Simulation summary

Ru_3 on α-cristobalite SiO2(101) with 4.9 F/nm² / r²SCAN+rVV10 (remark: this method missed its lab check; reactions weren't searched for, so a lower one may exist) / ΔE (surface-bond-breaking vs lowest-energy intact configuration): -0.48 eV